BCu6N in P-3m1 | r²SCAN | calculated band gap 0.00 eV
LiV6Cu7 in C2/m | r²SCAN | largest atomic moment 1.41 μB | magnetisation 0.00 T | size of the spin polarisation at Fermi level 0.00 % | lead of parallel spins over the best other order -54 meV per magnetic atom
ZnBe3Te4 in I-42m | a fit to the RPA's screening (on r2SCAN's bands) | inverse range of the screening 1.21 Å⁻¹
LuNpO4 in I41/amd | HSE (remark: the magnetic order is undecided) | net magnetic moment 0.00 μB/atom
RuTaTe4 in Pmn21 | r²SCAN | net magnetic moment 0.00 μB/atom
Al2La9N8Sr in P4mm | r²SCAN (remark: the magnetic order is undecided) | largest atomic moment 0.07 μB | magnetisation 0.03 T | size of the spin polarisation at Fermi level 2 %
Mg2CdS3 in Cmc21, carriers: holes | HSE06 with spin-orbit coupling where it matters, averaged at 300 K, over all directions | mean hole mass in HSE06 1.81 mₑ
Ir4Si3As2Te3 in C2 | r2SCAN+rVV10 | density 10.17 g/cm³ | energy above competing phases 40 meV/atom | cohesive energy 5.39 eV/atom
Ag3InK2 in Pmma, (011) facet | r²SCAN | surface energy 0.41 J/m2
MnGa14SnAs16 in I-42m | r²SCAN | largest atomic moment 4.11 μB | magnetisation 0.00 T | lead of parallel spins over the best other order -2 meV per magnetic atom
Fe2O5Y in P21/c, element: O, u: Fe 1.5 | r2SCAN+U with 1.5 eV on Fe | energy of a vacancy of O in a face 0.85 eV
ZrTiTe2 in P-6m2 | r2SCAN+rVV10 | bulk modulus 100 GPa
As4Mg9Te6Zn3 in P3m1, (0001) facet | r2SCAN+rVV10 | surface energy 0.71 J/m2
Li6N4Zn3 in P3m1 | HSE | calculated band gap 1.46 eV
GaIn2N2Ni7 in Amm2 | revTPSS | volume 11.4 Å³/atom
Ac2O12Te3 in P21/c | HSE | calculated band gap 3.51 eV